Computed values

We ran PET-OMat-S (machine-learned potential) on GaAlPSb (space group R3m) and found that its bulk modulus is 56 GPa.
We ran PET-MAD-S 1.6 (machine-learned potential) on Sn₂Si₂Ge₃C (space group Cm) and found that its bulk modulus is 73 GPa.
When the scandium tantalum carbide ScTaC₂ (space group R3̄m) is calculated with PET-MAD-S 1.6 (machine-learned potential), the bulk modulus is 219 GPa.
When spinel FeCo₂O₄ is calculated with PET-OMat-S (machine-learned potential), the bulk modulus is 202 GPa.
We ran GGA-PBE on the beryllium yttrium niobium silicide Be₂YNbSi₂ (space group P3̄m1) and found that its bulk modulus is 125 GPa.
We ran GGA-PBEsol on ZrTaNb2N4 (space group P3m1) and found that its bulk modulus is 325 GPa.
We ran PET-MAD-S 1.6 (machine-learned potential) on the tungsten titanium oxide WTiO₄ (space group Cmmm) and found that its bulk modulus is 241 GPa.
We ran GGA-PBE on the lead cadmium fluoride PbCdF₄ (space group R3̄m) and found that its bulk modulus is 79 GPa.